Relaxed structures from a DFT study of Co substituting for Ru at the coincidence interface of RuAl(110) with O-terminated α-quartz SiO2(0001)

They can include metastable forms and reference structures, such as a clean host or a free molecule. Learned potentials proposed many of the starting structures, and made any amorphous part.

A periodic cell (Al66CoO72Ru65Si30, net moment 2 μB), relaxed in r2SCAN with the first 38 atoms held:
234
Lattice="0 8.4365 0 -14.9137 0 0 -0.4803 -0.4658 24.4985" pbc="T T T"
Si -7.204 1.386 21.048
Si -12.244 1.448 21.085
Si -4.684 5.603 21.059
Si -9.737 5.685 21.062
Si -2.287 1.564 21.209
Si -14.626 5.866 21.15
O -5.94 1.934 21.897
O -3.353 5.96 21.913
O -13.342 0.714 22.037
O -10.944 1.733 22.004
O -10.786 4.905 22.041
O -5.75 5.009 22.131
O -13.321 6.007 22.081
O -8.534 6.11 22.073
O -8.107 0.61 22.187
O -1.005 1.626 22.215
O -3.445 1.168 22.319
O -0.766 5.387 22.341
Al -2.356 5.418 23.339
Al -5.171 1.172 23.378
Al -14.395 1.254 23.397
Ru -10.044 3.383 23.498
Ru -6.549 3.363 23.513
Al -11.093 0.989 23.643
Al -8.234 5.227 23.639
Al -11.251 5.661 23.627
Ru -9.485 7.542 23.556
Ru -12.856 7.611 23.581
Ru -3.693 7.573 23.608
Al -8.305 1.555 23.715
Ru -0.801 3.388 23.709
Al -14.129 5.356 23.68
Ru -6.838 7.683 23.672
Al -2.236 1.227 23.808
Ru -3.743 3.349 23.796
Al -5.337 5.646 23.759
Ru -0.823 7.485 23.801
Ru -12.723 3.238 23.884
Ru -6.245 1.717 1.103
Ru -12.249 1.821 1.055
Ru -3.244 5.912 1.11
Ru -9.248 5.959 1.142
Ru -0.345 6.012 1.145
Ru -9.265 1.726 1.184
Ru -0.248 1.701 1.197
Ru -3.343 1.764 1.181
Al -7.773 3.843 1.163
Al -4.848 3.871 1.241
Ru -12.219 5.908 1.169
Ru -6.307 5.968 1.179
Al -10.743 8.049 1.157
Al -4.762 8.055 1.197
Al -1.74 3.822 1.293
Al -13.838 3.892 1.332
Al -10.627 3.87 1.317
Al -13.648 8.061 1.258
Al -7.785 8.068 1.259
Al -1.867 8.107 1.274
Al -13.693 1.73 3.33
Al -10.757 1.744 3.325
Al -7.748 1.721 3.296
Al -4.819 1.746 3.304
Al -1.796 1.73 3.297
Ru -12.238 3.845 3.331
Ru -9.225 3.83 3.344
Ru -3.294 3.84 3.301
Ru -6.296 3.858 3.281
Al -10.728 5.941 3.326
Al -13.727 5.959 3.323
Al -7.798 5.969 3.315
Al -4.761 5.95 3.272
Al -1.805 5.961 3.309
Ru -12.207 8.055 3.308
Ru -9.273 8.068 3.312
Ru -6.268 8.056 3.315
Ru -3.313 8.071 3.306
Ru -0.297 8.062 3.296
Ru -0.311 3.843 3.377
Ru -6.273 1.743 5.424
Ru -3.299 1.746 5.395
Ru -0.297 1.743 5.424
Al -10.796 3.833 5.408
Al -7.718 3.848 5.402
Al -4.786 3.86 5.362
Al -1.831 3.851 5.429
Ru -6.27 5.968 5.403
Ru -3.286 5.972 5.401
Ru -0.319 5.956 5.43
Al -13.761 8.054 5.387
Al -10.701 8.06 5.429
Al -7.797 8.068 5.417
Al -4.775 8.077 5.42
Al -1.788 8.079 5.375
Ru -12.241 1.697 5.481
Ru -9.257 1.75 5.476
Al -13.683 3.849 5.454
Ru -9.261 5.924 5.482
Ru -12.228 5.969 5.482
Al -7.735 1.718 7.54
Al -4.752 1.758 7.54
Al -1.818 1.77 7.471
Ru -9.246 3.821 7.515
Ru -6.271 3.856 7.537
Ru -3.354 3.877 7.497
Ru -0.316 3.853 7.507
Al -13.777 5.919 7.522
Al -7.751 6.005 7.505
Al -4.755 6.005 7.47
Ru -12.279 8.034 7.546
Ru -6.28 8.099 7.499
Ru -3.219 8.091 7.487
Al -10.775 1.716 7.583
Al -13.741 1.77 7.558
Al -10.733 5.939 7.6
Al -1.809 5.973 7.558
Ru -0.286 8.075 7.571
Ru -12.168 3.823 7.702
Ru -9.313 8.056 7.697
Al -4.714 8.219 9.424
Ru -7.853 3.979 9.542
Al -1.864 3.973 9.451
Al -13.949 3.86 9.621
Ru -6.216 5.991 9.593
Ru -9.231 1.672 9.693
Ru -0.395 1.741 9.675
Ru -6.245 1.833 9.73
Al -4.755 3.86 9.671
Ru -12.352 5.878 9.671
Al -1.801 8.037 9.676
Ru -13.649 8.072 9.662
Ru -11.05 8.125 9.701
Al -7.527 8.142 9.68
Ru -3.162 1.8 9.768
Ru -10.443 3.906 9.777
Ru -3.384 6.039 9.758
Ru -0.318 5.978 9.788
Ru -12.315 1.82 9.868
Ru -9.15 6.128 9.861
Co -9.36 7.978 11.395
Ru -12.243 3.617 11.491
Al -7.711 2.525 11.56
Al -10.894 5.886 11.606
Al -4.907 6.714 11.583
Al -4.719 1.551 11.711
Al -1.506 2.579 11.722
Al -7.452 5.705 11.707
Al -1.98 5.664 11.731
Al -14.086 1.115 11.786
Al -10.491 1.831 11.929
Al -13.65 6.286 11.909
O -4.799 -0.103 12.63
O -2.287 3.973 12.657
O -7.439 4.18 12.695
O -14.475 8.003 12.796
O -9.012 2.401 12.946
O -13.561 4.663 12.865
O -10.4 0.323 12.952
O -14.928 2.378 12.982
O -11.914 6.626 12.956
O -6.447 6.601 12.96
O -4.535 2.593 13.107
O -1.808 6.628 13.164
Si -3.482 3.586 13.759
Si -0.826 7.671 13.838
Si -5.829 7.84 13.82
Si -14.084 3.502 13.872
Si -8.405 3.592 13.871
Si -11.216 7.756 13.909
O -6.868 0.524 14.335
O -1.688 0.53 14.33
O -4.216 4.92 14.315
O -9.516 4.612 14.427
O -12.331 0.163 14.711
O -12.923 2.727 14.736
O -15.002 4.327 14.918
O -2.72 2.879 14.997
O -10.195 7.056 14.968
O -7.517 2.991 15.069
O -15.039 7.022 15.146
O -5.023 7.273 15.097
Si -12.334 1.497 15.625
Si -7.097 1.525 15.613
Si -2.107 1.506 15.559
Si -9.635 5.702 15.641
Si -4.496 5.832 15.625
Si -14.669 5.621 15.834
O -10.817 1.771 16.14
O -13.099 5.674 16.204
O -8.155 5.892 16.253
O -5.721 1.666 16.424
O -0.78 1.866 16.39
O -3.111 6.032 16.423
O -8.305 0.988 16.536
O -3.193 0.851 16.565
O -5.629 5.195 16.597
O -10.626 5.167 16.798
O -13.242 1.188 16.921
O -0.612 5.451 17.18
Si -9.722 1.311 17.261
Si -4.548 1.133 17.4
Si -12.094 5.413 17.439
Si -7.053 5.41 17.35
Si -14.708 1.378 17.559
Si -2.151 5.554 17.627
O -10.147 -0.053 18.02
O -4.985 -0.255 18.081
O -7.488 4.034 18.08
O -2.601 4.097 18.127
O -15.26 -0.003 18.183
O -9.584 2.513 18.329
O -12.582 4.107 18.254
O -12.083 6.679 18.44
O -6.97 6.56 18.477
O -4.334 2.221 18.578
O -14.643 2.501 18.715
O -2.204 6.631 18.83
Si -8.58 3.477 19.154
Si -6.013 7.634 19.201
Si -11.111 7.754 19.163
Si -3.54 3.444 19.253
Si -13.621 3.565 19.37
Si -1.226 7.791 19.373
O -6.885 0.401 19.809
O -11.981 0.516 19.793
O -4.538 4.559 19.83
O -9.353 4.722 19.816
O -14.5 4.766 19.989
O -2.169 0.461 20.058
O -7.919 2.657 20.362
O -10.3 7.033 20.354
O -5.198 6.985 20.414
O -2.619 2.961 20.498
O -15.132 7.239 20.5
O -12.813 2.867 20.567

A periodic cell (Al66CoO72Ru65Si30, net moment 2.2 μB), relaxed in r2SCAN with the first 38 atoms held:
234
Lattice="0 8.4365 0 -14.9137 0 0 -0.4803 -0.4658 24.4985" pbc="T T T"
Si -7.204 1.386 21.048
Si -12.244 1.448 21.085
Si -4.684 5.603 21.059
Si -9.737 5.685 21.062
Si -2.287 1.564 21.209
Si -14.626 5.866 21.15
O -5.94 1.934 21.897
O -3.353 5.96 21.913
O -13.342 0.714 22.037
O -10.944 1.733 22.004
O -10.786 4.905 22.041
O -5.75 5.009 22.131
O -13.321 6.007 22.081
O -8.534 6.11 22.073
O -8.107 0.61 22.187
O -1.005 1.626 22.215
O -3.445 1.168 22.319
O -0.766 5.387 22.341
Al -2.356 5.418 23.339
Al -5.171 1.172 23.378
Al -14.395 1.254 23.397
Ru -10.044 3.383 23.498
Ru -6.549 3.363 23.513
Al -11.093 0.989 23.643
Al -8.234 5.227 23.639
Al -11.251 5.661 23.627
Ru -9.485 7.542 23.556
Ru -12.856 7.611 23.581
Ru -3.693 7.573 23.608
Al -8.305 1.555 23.715
Ru -0.801 3.388 23.709
Al -14.129 5.356 23.68
Ru -6.838 7.683 23.672
Al -2.236 1.227 23.808
Ru -3.743 3.349 23.796
Al -5.337 5.646 23.759
Ru -0.823 7.485 23.801
Ru -12.723 3.238 23.884
Ru -6.242 1.718 1.102
Ru -12.249 1.822 1.055
Ru -3.241 5.913 1.111
Ru -9.247 5.96 1.139
Ru -0.343 6.012 1.146
Ru -9.263 1.728 1.182
Ru -0.247 1.703 1.199
Ru -3.339 1.764 1.183
Al -7.771 3.844 1.161
Al -4.843 3.872 1.242
Ru -12.219 5.909 1.168
Ru -6.303 5.969 1.178
Al -10.744 8.051 1.156
Al -4.756 8.056 1.196
Al -1.738 3.822 1.295
Al -13.835 3.892 1.336
Al -10.628 3.871 1.317
Al -13.651 8.062 1.26
Al -7.782 8.069 1.258
Al -1.863 8.107 1.278
Al -13.689 1.731 3.332
Al -10.764 1.745 3.315
Al -7.738 1.72 3.288
Al -4.813 1.748 3.304
Al -1.792 1.729 3.3
Ru -12.233 3.847 3.341
Ru -9.224 3.828 3.343
Ru -3.289 3.838 3.306
Ru -6.293 3.858 3.281
Al -10.727 5.943 3.316
Al -4.752 5.947 3.268
Al -13.729 5.959 3.32
Al -7.793 5.971 3.303
Al -1.799 5.96 3.311
Ru -12.208 8.055 3.308
Ru -9.271 8.071 3.306
Ru -6.258 8.055 3.316
Ru -3.309 8.07 3.314
Ru -0.293 8.062 3.307
Ru -0.307 3.841 3.382
Ru -9.256 1.748 5.449
Ru -6.269 1.738 5.421
Ru -3.295 1.741 5.398
Ru -0.289 1.737 5.428
Al -10.78 3.838 5.434
Al -7.721 3.848 5.399
Al -1.821 3.846 5.435
Al -4.782 3.855 5.369
Ru -9.257 5.934 5.45
Ru -6.261 5.966 5.384
Ru -3.278 5.967 5.406
Ru -0.313 5.953 5.437
Al -13.75 8.053 5.407
Al -10.709 8.06 5.422
Al -7.79 8.07 5.409
Al -4.77 8.073 5.431
Al -1.781 8.074 5.396
Ru -12.233 1.702 5.486
Al -13.68 3.845 5.466
Ru -12.23 5.967 5.47
Al -7.75 1.723 7.515
Al -4.75 1.748 7.546
Al -1.81 1.755 7.466
Ru -9.227 3.842 7.524
Ru -6.258 3.848 7.507
Ru -0.308 3.844 7.519
Ru -3.339 3.868 7.499
Al -13.765 5.921 7.526
Al -7.74 5.989 7.464
Al -4.758 5.992 7.466
Ru -6.289 8.089 7.502
Ru -3.226 8.079 7.504
Al -10.761 1.732 7.579
Al -13.735 1.76 7.574
Al -10.752 5.938 7.552
Al -1.8 5.969 7.57
Ru -12.265 8.049 7.561
Ru -0.27 8.066 7.596
Ru -12.174 3.823 7.718
Ru -9.323 8.065 7.654
Al -4.745 8.209 9.438
Co -7.741 3.947 9.469
Al -1.863 3.967 9.458
Ru -9.22 1.714 9.65
Al -13.947 3.822 9.643
Ru -9.175 5.974 9.607
Ru -6.244 5.957 9.588
Ru -0.411 1.717 9.682
Ru -6.281 1.831 9.72
Al -4.752 3.836 9.654
Ru -12.342 5.839 9.685
Ru -13.598 8.036 9.692
Al -1.801 8.008 9.683
Ru -10.955 8.051 9.746
Al -7.58 8.109 9.675
Ru -3.157 1.782 9.759
Ru -10.402 3.871 9.81
Ru -3.406 6.028 9.765
Ru -0.306 5.959 9.801
Ru -12.294 1.782 9.864
Al -7.747 2.62 11.514
Ru -12.219 3.604 11.497
Ru -9.288 7.809 11.495
Al -10.843 5.914 11.639
Al -4.952 6.679 11.596
Al -4.748 1.561 11.694
Al -1.494 2.583 11.733
Al -1.988 5.661 11.733
Al -7.598 5.859 11.716
Al -14.096 1.092 11.781
Al -10.461 1.775 11.91
Al -13.63 6.292 11.94
O -4.802 -0.084 12.609
O -7.549 4.255 12.618
O -2.292 3.97 12.658
O -14.498 8.004 12.807
O -8.999 2.392 12.924
O -13.563 4.636 12.854
O -10.461 0.361 13.045
O -14.936 2.367 12.979
O -11.994 6.638 12.963
O -6.387 6.581 12.956
O -4.552 2.609 13.085
O -1.828 6.627 13.165
Si -8.423 3.605 13.841
Si -3.495 3.586 13.754
Si -0.844 7.665 13.846
Si -5.806 7.847 13.814
Si -14.091 3.489 13.871
Si -11.274 7.735 13.939
O -6.864 0.51 14.332
O -1.701 0.524 14.343
O -4.218 4.921 14.317
O -9.55 4.562 14.465
O -12.928 2.704 14.717
O -12.385 0.125 14.77
O -15.002 4.317 14.919
O -2.74 2.869 14.99
O -7.47 3.008 14.995
O -10.257 7.015 14.986
O -15.059 7.006 15.149
O -4.992 7.289 15.09
Si -12.355 1.486 15.637
Si -7.096 1.544 15.583
Si -2.123 1.504 15.565
Si -4.495 5.84 15.623
Si -9.662 5.676 15.653
Si -14.674 5.611 15.838
O -10.839 1.768 16.144
O -13.104 5.67 16.209
O -8.177 5.892 16.249
O -5.732 1.679 16.419
O -0.8 1.875 16.4
O -3.112 6.027 16.429
O -8.32 1.032 16.501
O -3.207 0.853 16.574
O -5.643 5.216 16.587
O -10.634 5.143 16.828
O -13.26 1.222 16.944
O -0.615 5.434 17.185
Si -9.73 1.319 17.253
Si -7.068 5.414 17.342
Si -4.567 1.136 17.399
Si -12.105 5.407 17.45
Si -14.732 1.386 17.571
Si -2.155 5.544 17.631
O -10.14 -0.052 18.014
O -5.007 -0.256 18.072
O -7.497 4.033 18.068
O -2.611 4.086 18.124
O -0.363 -0.005 18.18
O -9.591 2.511 18.332
O -12.607 4.105 18.26
O -12.086 6.682 18.442
O -6.984 6.556 18.479
O -4.351 2.216 18.586
O -14.673 2.497 18.739
O -2.205 6.619 18.837
Si -8.581 3.476 19.15
Si -6.023 7.629 19.199
Si -11.106 7.756 19.158
Si -3.55 3.438 19.254
Si -13.638 3.559 19.378
Si -1.232 7.785 19.375
O -6.891 0.395 19.813
O -11.974 0.519 19.792
O -4.541 4.557 19.832
O -9.351 4.72 19.819
O -14.512 4.763 19.995
O -2.173 0.455 20.062
O -7.913 2.657 20.356
O -10.297 7.033 20.35
O -5.199 6.982 20.408
O -2.623 2.959 20.497
O -15.13 7.239 20.499
O -12.821 2.866 20.571

A periodic cell (Al66CoO72Ru65Si30, net moment 3 μB), relaxed in r2SCAN with the first 38 atoms held:
234
Lattice="0 8.4365 0 -14.9137 0 0 -0.4803 -0.4658 24.4985" pbc="T T T"
Si -7.204 1.386 21.048
Si -12.244 1.448 21.085
Si -4.684 5.603 21.059
Si -9.737 5.685 21.062
Si -2.287 1.564 21.209
Si -14.626 5.866 21.15
O -5.94 1.934 21.897
O -3.353 5.96 21.913
O -13.342 0.714 22.037
O -10.944 1.733 22.004
O -10.786 4.905 22.041
O -5.75 5.009 22.131
O -13.321 6.007 22.081
O -8.534 6.11 22.073
O -8.107 0.61 22.187
O -1.005 1.626 22.215
O -3.445 1.168 22.319
O -0.766 5.387 22.341
Al -2.356 5.418 23.339
Al -5.171 1.172 23.378
Al -14.395 1.254 23.397
Ru -10.044 3.383 23.498
Ru -6.549 3.363 23.513
Al -11.093 0.989 23.643
Al -8.234 5.227 23.639
Al -11.251 5.661 23.627
Ru -9.485 7.542 23.556
Ru -12.856 7.611 23.581
Ru -3.693 7.573 23.608
Al -8.305 1.555 23.715
Ru -0.801 3.388 23.709
Al -14.129 5.356 23.68
Ru -6.838 7.683 23.672
Al -2.236 1.227 23.808
Ru -3.743 3.349 23.796
Al -5.337 5.646 23.759
Ru -0.823 7.485 23.801
Ru -12.723 3.238 23.884
Ru -6.244 1.716 1.104
Ru -12.248 1.82 1.055
Ru -3.243 5.908 1.112
Ru -9.248 5.957 1.142
Ru -0.345 6.008 1.146
Ru -9.263 1.725 1.185
Ru -0.249 1.699 1.198
Ru -3.342 1.761 1.184
Al -7.769 3.842 1.165
Al -4.848 3.868 1.248
Ru -12.219 5.904 1.168
Ru -6.304 5.964 1.18
Al -10.742 8.048 1.157
Al -4.761 8.053 1.199
Al -1.742 3.818 1.297
Al -13.836 3.888 1.337
Al -10.625 3.866 1.321
Al -13.65 8.058 1.256
Al -7.781 8.065 1.258
Al -1.867 8.103 1.275
Al -13.692 1.726 3.326
Al -10.761 1.738 3.321
Al -7.739 1.715 3.294
Al -4.82 1.741 3.307
Al -1.792 1.723 3.3
Ru -12.231 3.84 3.341
Ru -3.294 3.832 3.312
Ru -6.3 3.854 3.296
Al -10.728 5.938 3.32
Al -4.758 5.943 3.274
Al -13.728 5.95 3.321
Al -7.792 5.965 3.309
Al -1.802 5.954 3.313
Ru -12.21 8.049 3.302
Ru -6.264 8.05 3.32
Ru -9.269 8.065 3.307
Ru -3.311 8.064 3.31
Ru -0.295 8.055 3.3
Ru -9.22 3.823 3.354
Ru -0.311 3.835 3.383
Ru -6.274 1.733 5.432
Ru -3.299 1.733 5.394
Ru -0.285 1.728 5.429
Al -10.781 3.826 5.439
Al -7.725 3.84 5.442
Al -4.794 3.847 5.388
Al -1.825 3.837 5.441
Ru -0.314 5.942 5.436
Ru -6.268 5.955 5.401
Ru -3.282 5.956 5.407
Al -13.755 8.04 5.395
Al -10.71 8.052 5.411
Al -7.791 8.06 5.413
Al -4.772 8.063 5.425
Al -1.782 8.065 5.381
Ru -12.243 1.69 5.478
Ru -9.255 1.746 5.461
Al -13.679 3.836 5.463
Ru -9.256 5.921 5.461
Ru -12.228 5.955 5.473
Al -1.812 1.751 7.45
Al -7.748 1.702 7.535
Al -4.745 1.738 7.536
Ru -0.303 3.829 7.52
Ru -3.355 3.857 7.511
Al -13.767 5.9 7.524
Al -7.738 5.979 7.489
Al -4.762 5.978 7.466
Ru -12.276 8.023 7.545
Ru -6.277 8.079 7.505
Ru -3.213 8.066 7.493
Al -10.794 1.715 7.558
Al -13.72 1.753 7.593
Ru -9.225 3.818 7.604
Ru -6.291 3.831 7.593
Al -10.736 5.919 7.557
Al -1.799 5.95 7.565
Ru -9.331 8.052 7.639
Ru -0.271 8.056 7.584
Ru -12.163 3.815 7.71
Al -4.706 8.194 9.426
Al -1.855 3.967 9.453
Ru -9.299 1.658 9.604
Al -13.924 3.792 9.648
Ru -6.214 5.949 9.599
Ru -9.158 6.04 9.626
Ru -0.429 1.708 9.673
Ru -6.226 1.783 9.72
Al -4.746 3.827 9.693
Ru -7.828 3.884 9.688
Ru -12.323 5.827 9.671
Ru -13.624 8.041 9.666
Ru -10.995 8.04 9.726
Al -1.791 7.987 9.678
Al -7.563 8.09 9.658
Ru -3.132 1.779 9.754
Ru -0.286 5.946 9.794
Ru -3.397 6.018 9.764
Ru -10.428 3.877 9.857
Ru -12.29 1.8 9.974
Al -7.818 1.852 11.528
Co -12.196 3.735 11.501
Ru -9.264 7.91 11.482
Al -10.796 5.968 11.611
Al -4.878 6.725 11.608
Al -4.668 1.571 11.704
Al -1.466 2.607 11.732
Al -1.952 5.674 11.725
Al -14.083 1.097 11.758
Al -7.595 5.954 11.757
Al -10.502 1.81 11.902
Al -13.591 6.275 11.909
O -4.653 -0.03 12.652
O -2.254 3.994 12.657
O -13.461 4.593 12.804
O -7.626 4.57 12.812
O -14.472 8.022 12.792
O -14.9 2.379 12.945
O -8.957 2.417 12.877
O -11.972 6.651 12.932
O -6.288 6.699 12.883
O -10.483 0.416 13.066
O -4.529 2.664 13.061
O -1.811 6.657 13.147
Si -3.47 3.622 13.746
Si -14.037 3.484 13.839
Si -8.425 3.654 13.81
Si -0.817 7.684 13.832
Si -5.719 7.913 13.809
Si -11.253 7.73 13.932
O -1.665 0.546 14.341
O -6.81 0.559 14.294
O -4.185 4.961 14.306
O -9.662 4.423 14.532
O -12.885 2.658 14.658
O -12.363 0.073 14.808
O -14.942 4.327 14.874
O -10.219 6.966 14.929
O -2.724 2.889 14.979
O -7.468 3.018 14.961
O -15.036 7.009 15.129
O -4.979 7.314 15.108
Si -12.336 1.464 15.629
Si -2.114 1.522 15.559
Si -7.086 1.574 15.559
Si -9.675 5.618 15.636
Si -4.483 5.857 15.623
Si -14.65 5.614 15.818
O -10.829 1.755 16.145
O -13.087 5.673 16.21
O -8.173 5.835 16.203
O -5.729 1.696 16.413
O -0.804 1.9 16.41
O -3.103 6.039 16.433
O -8.304 1.026 16.472
O -3.208 0.866 16.552
O -5.629 5.219 16.576
O -13.262 1.246 16.928
O -10.623 5.184 16.87
Si -9.706 1.315 17.24
O -0.608 5.418 17.151
Si -7.065 5.413 17.315
Si -4.564 1.147 17.388
Si -12.102 5.428 17.466
Si -14.727 1.4 17.568
Si -2.138 5.545 17.623
O -10.121 -0.048 18.017
O -4.996 -0.242 18.071
O -7.473 4.045 18.081
O -2.598 4.092 18.125
O -15.265 0.005 18.178
O -9.563 2.514 18.313
O -12.6 4.123 18.276
O -6.992 6.582 18.429
O -12.102 6.709 18.451
O -4.339 2.224 18.576
O -14.663 2.502 18.742
O -2.176 6.618 18.83
Si -8.568 3.481 19.147
Si -6.027 7.632 19.181
Si -11.097 7.767 19.156
Si -3.54 3.442 19.251
Si -13.633 3.565 19.385
Si -1.217 7.792 19.374
O -6.891 0.394 19.813
O -11.962 0.533 19.788
O -4.532 4.554 19.836
O -9.348 4.718 19.821
O -14.519 4.764 19.996
O -2.168 0.453 20.064
O -10.298 7.033 20.35
O -7.913 2.658 20.359
O -5.213 6.968 20.391
O -2.616 2.958 20.495
O -15.119 7.245 20.501
O -12.823 2.87 20.582

A periodic cell (Al66CoO72Ru65Si30, net moment 1.2 μB), relaxed in r2SCAN with the first 38 atoms held:
234
Lattice="0 8.4365 0 -14.9137 0 0 -0.4803 -0.4658 24.4985" pbc="T T T"
Si -7.204 1.386 21.048
Si -12.244 1.448 21.085
Si -4.684 5.603 21.059
Si -9.737 5.685 21.062
Si -2.287 1.564 21.209
Si -14.626 5.866 21.15
O -5.94 1.934 21.897
O -3.353 5.96 21.913
O -13.342 0.714 22.037
O -10.944 1.733 22.004
O -10.786 4.905 22.041
O -5.75 5.009 22.131
O -13.321 6.007 22.081
O -8.534 6.11 22.073
O -8.107 0.61 22.187
O -1.005 1.626 22.215
O -3.445 1.168 22.319
O -0.766 5.387 22.341
Al -2.356 5.418 23.339
Al -5.171 1.172 23.378
Al -14.395 1.254 23.397
Ru -10.044 3.383 23.498
Ru -6.549 3.363 23.513
Al -11.093 0.989 23.643
Al -8.234 5.227 23.639
Al -11.251 5.661 23.627
Ru -9.485 7.542 23.556
Ru -12.856 7.611 23.581
Ru -3.693 7.573 23.608
Al -8.305 1.555 23.715
Ru -0.801 3.388 23.709
Al -14.129 5.356 23.68
Ru -6.838 7.683 23.672
Al -2.236 1.227 23.808
Ru -3.743 3.349 23.796
Al -5.337 5.646 23.759
Ru -0.823 7.485 23.801
Ru -12.723 3.238 23.884
Ru -6.242 1.717 1.102
Ru -12.248 1.821 1.054
Ru -3.242 5.91 1.112
Ru -9.246 5.959 1.141
Ru -0.345 6.011 1.147
Ru -9.263 1.727 1.183
Ru -0.249 1.701 1.198
Ru -3.342 1.764 1.183
Al -7.769 3.843 1.164
Al -4.847 3.871 1.247
Ru -12.219 5.907 1.168
Ru -6.304 5.966 1.18
Al -10.742 8.049 1.156
Al -4.76 8.054 1.199
Al -1.741 3.821 1.297
Al -13.837 3.891 1.335
Al -10.625 3.87 1.318
Al -13.651 8.06 1.256
Al -7.781 8.068 1.258
Al -1.865 8.106 1.276
Al -13.694 1.73 3.322
Al -10.759 1.743 3.315
Al -7.738 1.719 3.289
Al -4.818 1.746 3.305
Al -1.792 1.727 3.299
Ru -12.233 3.846 3.336
Ru -9.22 3.829 3.348
Ru -3.293 3.837 3.311
Ru -6.296 3.859 3.292
Al -10.726 5.942 3.319
Al -4.756 5.947 3.274
Al -13.727 5.956 3.323
Al -7.793 5.968 3.311
Al -1.805 5.959 3.315
Ru -12.209 8.053 3.304
Ru -9.269 8.067 3.307
Ru -6.262 8.053 3.319
Ru -3.31 8.069 3.312
Ru -0.294 8.058 3.302
Ru -0.311 3.842 3.382
Ru -6.27 1.741 5.426
Ru -3.298 1.74 5.394
Ru -0.286 1.736 5.426
Ru -9.249 1.755 5.448
Al -10.779 3.833 5.426
Al -7.719 3.847 5.429
Al -1.828 3.845 5.439
Al -4.791 3.855 5.385
Ru -6.267 5.964 5.401
Ru -3.284 5.965 5.412
Ru -0.316 5.95 5.437
Al -13.753 8.048 5.398
Al -10.709 8.063 5.413
Al -7.79 8.066 5.412
Al -4.772 8.071 5.428
Al -1.782 8.073 5.388
Ru -12.245 1.703 5.465
Al -13.68 3.849 5.46
Ru -9.259 5.927 5.466
Ru -12.223 5.967 5.476
Al -10.786 1.725 7.528
Al -7.743 1.72 7.527
Al -4.747 1.747 7.534
Al -1.812 1.756 7.455
Ru -0.307 3.837 7.515
Ru -3.354 3.867 7.511
Al -13.768 5.915 7.521
Al -7.75 5.993 7.49
Al -4.767 5.989 7.48
Ru -12.274 8.044 7.546
Ru -6.283 8.085 7.509
Ru -3.217 8.075 7.497
Al -13.721 1.76 7.574
Ru -9.221 3.838 7.582
Ru -6.288 3.851 7.58
Al -10.735 5.942 7.577
Al -1.8 5.962 7.57
Ru -9.326 8.069 7.634
Ru -0.269 8.067 7.59
Ru -12.161 3.833 7.694
Al -4.715 8.198 9.431
Al -1.855 3.968 9.457
Ru -9.302 1.694 9.603
Al -13.93 3.798 9.629
Co -9.169 6.035 9.576
Ru -6.265 5.96 9.607
Al -7.612 8.102 9.627
Ru -0.406 1.707 9.676
Ru -6.231 1.802 9.709
Al -4.755 3.844 9.69
Ru -7.832 3.936 9.669
Ru -12.34 5.826 9.683
Ru -13.599 8.034 9.682
Ru -10.954 7.994 9.719
Al -1.795 7.995 9.68
Ru -3.134 1.786 9.756
Ru -10.405 3.931 9.821
Ru -0.291 5.948 9.793
Ru -3.405 6.023 9.768
Ru -12.237 1.767 9.855
Al -7.805 1.891 11.511
Ru -12.204 3.61 11.483
Ru -9.26 7.867 11.464
Al -10.772 5.929 11.605
Al -4.897 6.713 11.606
Al -4.681 1.572 11.702
Al -1.462 2.597 11.735
Al -1.968 5.664 11.727
Al -14.06 1.101 11.772
Al -7.641 5.951 11.77
Al -10.48 1.806 11.945
Al -13.587 6.284 11.944
O -4.673 -0.036 12.642
O -2.257 3.985 12.659
O -7.638 4.547 12.798
O -14.463 8.014 12.8
O -8.923 2.383 12.894
O -13.532 4.636 12.865
O -11.96 6.637 12.926
O -6.297 6.68 12.888
O -10.432 0.364 13.049
O -14.914 2.373 12.967
O -4.534 2.659 13.062
O -1.799 6.645 13.146
Si -3.47 3.611 13.75
Si -8.413 3.636 13.82
Si -0.813 7.674 13.837
Si -5.726 7.899 13.807
Si -14.067 3.483 13.874
Si -11.237 7.71 13.927
O -6.814 0.544 14.302
O -1.669 0.529 14.343
O -4.18 4.95 14.314
O -9.649 4.4 14.547
O -12.918 2.673 14.711
O -12.343 0.091 14.775
O -14.979 4.308 14.923
O -10.226 6.945 14.941
O -2.726 2.871 14.979
O -7.444 3.015 14.966
O -15.032 7 15.135
O -4.972 7.307 15.102
Si -12.338 1.46 15.635
Si -2.109 1.509 15.562
Si -7.079 1.565 15.563
Si -9.673 5.6 15.645
Si -4.478 5.853 15.626
Si -14.657 5.608 15.837
O -10.831 1.754 16.151
O -13.09 5.664 16.215
O -8.173 5.828 16.21
O -5.721 1.683 16.416
O -0.793 1.883 16.404
O -3.099 6.039 16.437
O -8.304 1.029 16.474
O -3.199 0.858 16.564
O -5.626 5.219 16.581
O -13.257 1.199 16.934
O -10.624 5.168 16.878
Si -9.706 1.315 17.244
O -0.604 5.441 17.181
Si -7.061 5.409 17.32
Si -4.557 1.14 17.394
Si -12.102 5.42 17.469
Si -14.722 1.382 17.568
Si -2.141 5.547 17.634
O -10.119 -0.05 18.019
O -4.991 -0.248 18.078
O -7.468 4.041 18.086
O -2.597 4.089 18.125
O -0.362 -0.005 18.18
O -9.561 2.513 18.317
O -12.602 4.118 18.281
O -6.991 6.58 18.434
O -12.099 6.704 18.451
O -4.338 2.221 18.58
O -14.657 2.491 18.737
O -2.194 6.614 18.846
Si -8.567 3.481 19.149
Si -6.027 7.631 19.185
Si -11.097 7.765 19.157
Si -3.54 3.44 19.252
Si -13.637 3.56 19.386
Si -1.226 7.787 19.378
O -6.891 0.396 19.812
O -11.962 0.532 19.788
O -4.532 4.555 19.835
O -9.347 4.719 19.821
O -14.522 4.759 19.999
O -2.172 0.453 20.066
O -7.914 2.659 20.363
O -10.298 7.033 20.352
O -5.216 6.97 20.397
O -2.616 2.959 20.497
O -15.123 7.243 20.503
O -12.827 2.869 20.585
